Computed values

Task: estimate the r2SCAN result for tetragonal Hf₅MnZn₄ [#123].
Answer: SC transition temperature (mu star = 0.10) 0.00 K and SC transition temperature (mu star = 0.16) 0.00 K